Computed values

| crystal | space group | system | theory | volume [Å³/atom] |
|---|---|---|---|---|
| Ti<sub>3</sub>Mo<sub>2</sub>Pt intermetallic | P4/mmm | - | TM | 15.6 |
| RbCs2TeF | P4/mmm | - | WC | 36.6 |
| InAl<sub>3</sub>N<sub>3</sub>As | R3m | - | GGA-PBEsol | 14.2 |
| NaBi2TaO6 | R3 | -1.5% biaxial strain in the (10-10) plane | AM05 | 14.2 |
| potassium gallium indium oxide (K<sub>2</sub>GaInO<sub>4</sub>) | P2/m | - | r²SCAN | 13.3 |
| TaWSe<sub>3</sub>S | Pm | - | BEEF-vdW | 22.1 |
| strontium calcium zirconium nitride (SrCaZr<sub>2</sub>N<sub>4</sub>) | P4mm | - | DFT-LDA | 15.9 |
| CdZn<sub>3</sub>Se<sub>3</sub>Te | P3m1 | uniaxial strain ε = -0.75% along [11-20] | Stillinger-Weber (force field) | 25.2 |